{"compound": "monoclinic Nb2TaK3O9", "space_group": "Cm", "system": "+2% (001) biaxial strain", "method": "DFT (PBEsol)", "remark": "doubtful", "hole mass (harmonic mean over directions) [m_e]": 1.624}
{"compound": "SrIn2", "space_group": "P63/mmc", "system": "+2% uniaxial strain along [1-100], other dimensions held", "method": "PW91", "density of states within about 0.2 eV of the Fermi level [states/eV per atom]": 0.184}
{"compound": "rhombohedral ordered ZnGa0.5In1.5O4", "space_group": "R-3m", "system": "-2.4% (0001) biaxial strain", "method": "HSE06@PBE", "computed band gap [eV]": 3.10}
{"compound": "rhombohedral FeNi3", "space_group": "R-3m", "system": "at p = 9 GPa", "method": "DFT (PBEsol)", "lattice constant a [Å]": 2.426, "lattice constant c [Å]": 23.90, "density [g/cm³]": 9.490, "mean distance to the nearest neighbour [Å]": 2.426, "shortest distance from Fe to its first shell of neighbours [Å]": 2.426, "longest distance from Fe to its first shell of neighbours [Å]": 2.433}